Computed values

HSE06 predicts that the (010) surface of Cs4RuO4 in C2/m (6.6 Å film) has a surface energy of 0.3 J/m2.

optB86b-vdW predicts that the (11-20) surface of ScHfP2 in R-3m (12.9 Å film) (remark: doubtful: it includes the strain energy of another functional's geometry) has a surface energy of 1.9 J/m2.

r²SCAN gives the (11-20) surface of PdSn in P63/mmc (8.1 Å film) a surface energy of 1.1 J/m2.

r²SCAN predicts that the (0001) surface of Pt2AuTe3 in P-3m1 (15.3 Å film) has a surface energy of 0.2 J/m2.

N12 gives the (10-10) surface of Co1 Ir1 Ta1 in P63/mmc (d_slab = 7.3 Å) a surface energy of 2.8 J/m2.

GGA-PBEsol predicts that the (11-20) surface of Sr2AuN in R-3m (3.8 Å film) has a surface energy of 0.5 J/m2.

r²SCAN gives the (001) surface of CoCu2 in I4/mmm (11.0 Å film) (remark: doubtful: it includes the strain energy of another functional's geometry) a surface energy of 1.8 J/m2.

HSE06 gives the (100) surface of Nb6WPt in I4/mmm (6.9 Å film) (remark: doubtful: it includes the strain energy of another functional's geometry) a surface energy of 2.6 J/m2.

HSE06 gives the (11-20) surface of Mg2 Ni1 Si1 in P63/mmc (d_slab = 10.2 Å) (remark: doubtful: it includes the strain energy of another functional's geometry) a surface energy of 1.1 J/m2.

HSE06 gives the (100) surface of Sr3Cr2O8 in C2 (8.6 Å film) (remark: doubtful: it includes the strain energy of another functional's geometry) a surface energy of 0.5 J/m2.

mBEEF predicts that the (10-10) surface of Ba2 Rh1 in P-3m1 (d_slab = 15.4 Å) (remark: doubtful: it includes the strain energy of another functional's geometry) has a surface energy of 0.3 J/m2.

HSE12s predicts that the (0001) surface of Al4 Co2 Ir1 in R-3m (d_slab = 12.9 Å) (remark: doubtful: it includes the strain energy of another functional's geometry) has a surface energy of 2.0 J/m2.